* single water molecule incorporated molecularly or as two hydroxyl groups in melt-quenched amorphous InGaZnO$_4$ (3 K/ps), at a site beside a void where it rests at charge 0 as two hydroxyls, with O bonded to In at 2.18 Å, In at 2.31 Å, Zn at 2.38 Å, and O bonded to Zn at 2.05 Å, In at 2.12 Å, In at 2.38 Å: r²SCAN (remark: a learned potential made the glass; not checked against measurements, and a related check on crystals missed; one site in one model) E$_{2OH}$ − E$_{molecule}$ -0.14 eV
* one added water molecule (whole or as two hydroxyls) in amorphous In-Ga oxide (In:Ga = 3:1), at a site beside a void where it rests at charge 0 as two hydroxyls, with O bonded to Ga at 2.17 Å, In at 2.21 Å, In at 2.29 Å, and O bonded to In at 2.16 Å, In at 2.19 Å, In at 2.35 Å: r²SCAN (remark: a learned potential made the glass; not checked against measurements, and a related check on crystals missed; one site in one model) E$_{2OH}$ − E$_{molecule}$ -1.76 eV
* one extra H2O molecule (intact or dissociated into two OH groups) in amorphous In-Ga-Zn-O (In:Ga:Zn = 2:1:2), at a site beside a void where it rests at charge 0 as two hydroxyls, with O bonded to In at 2.11 Å, In at 2.22 Å, and O bonded to Ga at 1.85 Å, In at 2.16 Å: HSE06 (relaxed in HSE06) (remark: a learned potential made the glass; not checked against measurements, and a related check on crystals missed; one site in one model) E$_{2OH}$ − E$_{molecule}$ -0.31 eV
* one added water molecule (whole or as two hydroxyls) in amorphous In-Zn oxide (In:Zn = 1:1), at a site beside a void where it rests at charge 0 as two hydroxyls, with O bonded to In at 2.12 Å, Zn at 2.16 Å, Zn at 2.29 Å, and O bonded to Zn at 2.04 Å, In at 2.29 Å, In at 2.33 Å: r²SCAN (remark: a learned potential made the glass; not checked against measurements, and a related check on crystals missed; one site in one model; includes a lasting rearrangement of the glass) E$_{2OH}$ − E$_{molecule}$ -0.56 eV
* one added water molecule (whole or as two hydroxyls) in amorphous In-Zn oxide (In:Zn = 1:2), at a site beside a void where it rests at charge 0 as two hydroxyls, with O bonded to Zn at 2.02 Å, In at 2.15 Å, In at 2.26 Å, and O bonded to Zn at 2.01 Å, Zn at 2.04 Å, In at 2.16 Å: r²SCAN (remark: a learned potential made the glass; not checked against measurements, and a related check on crystals missed; one site in one model) E$_{2OH}$ − E$_{molecule}$ -0.64 eV
* one added water molecule (whole or as two hydroxyls) in amorphous In-Ga-Zn oxide (In:Ga:Zn = 1:3:2), at a site beside a void where it rests at charge 0 as two hydroxyls, with O bonded to Ga at 1.91 Å, Zn at 2.05 Å, and O bonded to Zn at 2.03 Å, Zn at 2.06 Å, In at 2.17 Å: HSE06 (relaxed in HSE06) (remark: a learned potential made the glass; not checked against measurements, and a related check on crystals missed; one site in one model; includes a lasting rearrangement of the glass) E$_{2OH}$ − E$_{molecule}$ -1.34 eV
* one added water molecule (whole or as two hydroxyls) in amorphous In-Ga oxide (In:Ga = 1:2), at a site beside a void where it rests at charge 0 as two hydroxyls, with O bonded to Ga at 1.97 Å, In at 2.20 Å, In at 2.64 Å, and O bonded to Ga at 1.90 Å, Ga at 1.97 Å: HISS (remark: a learned potential made the glass; not checked against measurements, and a related check on crystals missed; one site in one model) E$_{2OH}$ − E$_{molecule}$ -1.10 eV
* one added water molecule (whole or as two hydroxyls) in amorphous In-Ga-Zn oxide (In:Ga:Zn = 10:1:1), at a site beside a void where it rests at charge 0 as two hydroxyls, with O bonded to In at 2.18 Å, In at 2.29 Å, In at 2.45 Å, and O bonded to Zn at 2.07 Å, In at 2.29 Å, In at 2.44 Å: HSE06 (remark: a learned potential made the glass; not checked against measurements, and a related check on crystals missed; one site in one model; includes a lasting rearrangement of the glass) E$_{2OH}$ − E$_{molecule}$ -0.75 eV
* one added water molecule (whole or as two hydroxyls) in amorphous In-Ga-Zn oxide (In:Ga:Zn = 1:3:6), at a site beside a void where it rests at charge 0 as two hydroxyls, with O bonded to Zn at 2.01 Å, Zn at 2.22 Å, In at 2.28 Å, and O bonded to Ga at 2.06 Å, In at 2.17 Å, In at 2.20 Å: r²SCAN (remark: a learned potential made the glass; not checked against measurements, and a related check on crystals missed; one site in one model) E$_{2OH}$ − E$_{molecule}$ -0.53 eV
* one extra H2O molecule (intact or dissociated into two OH groups) in amorphous In-Ga-Zn-O (In:Ga:Zn = 2:3:1), at a site beside a void where it rests at charge 0 as two hydroxyls, with O bonded to Ga at 2.03 Å, In at 2.29 Å, In at 2.57 Å, and O bonded to Zn at 2.08 Å, In at 2.16 Å, Ga at 2.28 Å: HSE06 (relaxed in HSE06) (remark: a learned potential made the glass; not checked against measurements, and a related check on crystals missed; one site in one model) E$_{2OH}$ − E$_{molecule}$ -0.46 eV
* one extra H2O molecule (intact or dissociated into two OH groups) in amorphous In-Ga-Zn-O (In:Ga:Zn = 1:4:1), at a site beside a void where it rests at charge 0 as two hydroxyls, with O bonded to Ga at 1.90 Å, Zn at 2.08 Å, In at 2.38 Å, and O bonded to Zn at 1.96 Å, Zn at 2.11 Å, In at 2.28 Å: r²SCAN (remark: a learned potential made the glass; not checked against measurements, and a related check on crystals missed; one site in one model; includes a lasting rearrangement of the glass) E$_{2OH}$ − E$_{molecule}$ -0.11 eV
* one added water molecule (whole or as two hydroxyls) in amorphous Ga-Zn oxide (Ga:Zn = 2:1), at a site beside a void where it rests at charge 0 as two hydroxyls, with O bonded to Ga at 1.87 Å, Zn at 2.06 Å, and O bonded to Ga at 1.88 Å, Zn at 2.05 Å: HSE06 (remark: a learned potential made the glass; not checked against measurements, and a related check on crystals missed; one site in one model) E$_{2OH}$ − E$_{molecule}$ -0.15 eV
* one extra H2O molecule (intact or dissociated into two OH groups) in amorphous In-Ga-Zn-O (In:Ga:Zn = 5:1:6), at a site beside a void where it rests at charge 0 as two hydroxyls, with O bonded to Zn at 1.99 Å, In at 2.30 Å, In at 2.47 Å, and O bonded to Zn at 2.01 Å, Zn at 2.03 Å, In at 2.16 Å: DD-PBE0 (remark: a learned potential made the glass; not checked against measurements, and a related check on crystals missed; one site in one model) E$_{2OH}$ − E$_{molecule}$ -0.59 eV
* one added water molecule (whole or as two hydroxyls) in amorphous Ga-Zn oxide (Ga:Zn = 1:1), at a site beside a void where it rests at charge 0 as two hydroxyls, with O bonded to Ga at 1.88 Å, Ga at 1.98 Å, and O bonded to Ga at 2.00 Å, Ga at 2.14 Å, Ga at 2.20 Å: HISS (remark: a learned potential made the glass; not checked against measurements, and a related check on crystals missed; one site in one model) E$_{2OH}$ − E$_{molecule}$ -0.12 eV
* one added water molecule (whole or as two hydroxyls) in amorphous In-Zn oxide (In:Zn = 1:3), at a site beside a void where it rests at charge 0 as two hydroxyls, with O bonded to Zn at 1.96 Å, Zn at 2.08 Å, Zn at 2.48 Å, and O bonded to Zn at 2.07 Å, In at 2.16 Å, Zn at 2.37 Å: HSE06 (relaxed in HSE06) (remark: a learned potential made the glass; not checked against measurements, and a related check on crystals missed; one site in one model) E$_{2OH}$ − E$_{molecule}$ -0.58 eV
* one added water molecule (whole or as two hydroxyls) in amorphous In-Ga oxide (In:Ga = 2:1), at a site beside a void where it rests at charge 0 as two hydroxyls, with O bonded to Ga at 1.88 Å, Ga at 1.98 Å, and O bonded to In at 2.14 Å, In at 2.20 Å: DD-PBE0 (remark: a learned potential made the glass; not checked against measurements, and a related check on crystals missed; one site in one model) E$_{2OH}$ − E$_{molecule}$ -0.15 eV
* amorphous In$_2$O$_3$ with one added water molecule (intact or forming two hydroxyl groups), at a site beside a void where it rests at charge 0 as two hydroxyls, with O bonded to In at 2.14 Å, In at 2.20 Å, and O bonded to In at 2.15 Å, In at 2.22 Å, In at 2.23 Å: r²SCAN (remark: a learned potential made the glass; not checked against measurements, and a related check on crystals missed; one site in one model) E$_{2OH}$ − E$_{molecule}$ -0.57 eV
* one extra H2O molecule (intact or dissociated into two OH groups) in amorphous In-Ga-Zn-O (In:Ga:Zn = 3:2:1), void-adjacent site average: HSE06 (remark: a learned potential made the glass; not checked against measurements, and a related check on crystals missed) E$_{2OH}$ − E$_{molecule}$ -0.52 eV
* one extra H2O molecule (intact or dissociated into two OH groups) in amorphous In-Ga-Zn-O (In:Ga:Zn = 1:2:1), at a site beside a void where it rests at charge 0 as two hydroxyls, with O bonded to Ga at 1.83 Å, In at 2.09 Å, and O bonded to In at 2.13 Å, In at 2.28 Å: r²SCAN (remark: a learned potential made the glass; not checked against measurements, and a related check on crystals missed; one site in one model) E$_{2OH}$ − E$_{molecule}$ -0.74 eV
* one extra H2O molecule (intact or dissociated into two OH groups) in amorphous In-Ga-Zn-O (In:Ga:Zn = 2:1:1), at a site beside a void where it rests at charge 0 as two hydroxyls, with O bonded to In at 2.14 Å, In at 2.14 Å, and O bonded to Zn at 2.06 Å, In at 2.12 Å: HSE06 (relaxed in HSE06) (remark: a learned potential made the glass; not checked against measurements, and a related check on crystals missed; one site in one model) E$_{2OH}$ − E$_{molecule}$ -0.48 eV
* one added water molecule (whole or as two hydroxyls) in amorphous In-Ga oxide (In:Ga = 1:1), void-adjacent site average: r²SCAN (remark: a learned potential made the glass; not checked against measurements, and a related check on crystals missed) E$_{2OH}$ − E$_{molecule}$ -0.37 eV
* one added water molecule (whole or as two hydroxyls) in amorphous In-Zn oxide (In:Zn = 2:1), at a site beside a void where it rests at charge 0 as two hydroxyls, with O bonded to Zn at 1.94 Å, In at 2.24 Å, and O bonded to Zn at 2.10 Å, In at 2.21 Å, In at 2.25 Å: DD-PBE0 (remark: a learned potential made the glass; not checked against measurements, and a related check on crystals missed; one site in one model; includes a lasting rearrangement of the glass) E$_{2OH}$ − E$_{molecule}$ -1.37 eV
* one added water molecule (whole or as two hydroxyls) in amorphous In-Ga-Zn oxide (In:Ga:Zn = 3:1:2), at a site beside a void where it rests at charge 0 as two hydroxyls, with O bonded to Zn at 1.97 Å, Zn at 2.04 Å, In at 2.34 Å, and O bonded to Zn at 1.95 Å, Zn at 2.16 Å, In at 2.28 Å: r²SCAN (remark: a learned potential made the glass; not checked against measurements, and a related check on crystals missed; one site in one model; includes a lasting rearrangement of the glass) E$_{2OH}$ − E$_{molecule}$ -0.14 eV
* amorphous Ga$_2$O$_3$ with one added water molecule (intact or forming two hydroxyl groups), at a site beside a void where it rests at charge 0 as two hydroxyls, with O bonded to Ga at 1.92 Å, Ga at 1.94 Å, and O bonded to Ga at 1.88 Å, Ga at 1.95 Å: r²SCAN (remark: a learned potential made the glass; not checked against measurements, and a related check on crystals missed; one site in one model) E$_{2OH}$ − E$_{molecule}$ -0.59 eV
* one added water molecule (whole or as two hydroxyls) in amorphous Ga-Zn oxide (Ga:Zn = 1:5), at a site beside a void where it rests at charge 0 as two hydroxyls, with O bonded to Ga at 1.89 Å, Zn at 1.98 Å, and O bonded to Zn at 1.95 Å, Zn at 2.02 Å, Zn at 2.11 Å: r²SCAN (remark: a learned potential made the glass; not checked against measurements, and a related check on crystals missed; one site in one model) E$_{2OH}$ − E$_{molecule}$ -1.34 eV
* one added water molecule (whole or as two hydroxyls) in amorphous In-Ga-Zn oxide (In:Ga:Zn = 4:1:1), at a site beside a void where it rests at charge 0 as two hydroxyls, with O bonded to In at 2.06 Å, In at 2.18 Å, and O bonded to Zn at 1.98 Å, In at 2.10 Å: r²SCAN (remark: a learned potential made the glass; not checked against measurements, and a related check on crystals missed; one site in one model; includes a lasting rearrangement of the glass) E$_{2OH}$ − E$_{molecule}$ -1.10 eV
* one extra H2O molecule (intact or dissociated into two OH groups) in amorphous In-Ga-Zn-O (In:Ga:Zn = 1:1:4), void-adjacent site average: HISS (remark: a learned potential made the glass; not checked against measurements, and a related check on crystals missed) E$_{2OH}$ − E$_{molecule}$ -0.79 eV
* one extra H2O molecule (intact or dissociated into two OH groups) in amorphous In-Ga-Zn-O (In:Ga:Zn = 2:1:3), void-adjacent site average: HSE06 (remark: a learned potential made the glass; not checked against measurements, and a related check on crystals missed) E$_{2OH}$ − E$_{molecule}$ -0.85 eV
* one extra H2O molecule (intact or dissociated into two OH groups) in amorphous In-Ga-Zn-O (In:Ga:Zn = 5:1:3), at a site beside a void where it rests at charge 0 as two hydroxyls, with O bonded to Zn at 2.06 Å, In at 2.23 Å, In at 2.24 Å, and O bonded to Zn at 2.08 Å, In at 2.15 Å, In at 2.51 Å: r²SCAN (remark: a learned potential made the glass; not checked against measurements, and a related check on crystals missed; one site in one model) E$_{2OH}$ − E$_{molecule}$ -0.31 eV